Calculated properties

According to r²SCAN, CeHg4Pb [P6/mmm, hexagonal] has a Hg–Hg nearest-neighbor distance of 2.95 angstrom, a minimum cerium–mercury bond distance d_min of 3.37 angstrom and a minimum cerium–lead bond distance d_min of 3.41 angstrom. According to r²SCAN, Ce2Pt7Si4 [Pnma, orthorhombic] has an average Bader volume of Ce of 18.9 Å^3, an average Bader volume of Pt of 20.7 Å^3 and an average Bader volume of Si of 10.4 Å^3.